bare θ-TaN(0001), ending in Ta, reacted HfCl4 (split into Cl2Hf (on Ta) and 2 × Cl (on Ta)), coverage = 1.12/nm2 by r2SCAN on r2SCAN+rVV10 geometries (remark: the surface is metastable, as it has a lower form; other products may be lower) => work function with the adsorbate 4.10 eV
bare Cu(111) surface, intact adsorbed PF3, coverage = 1.14/nm2 by r2SCAN on r2SCAN+rVV10 geometries => work function with the adsorbate 4.81 eV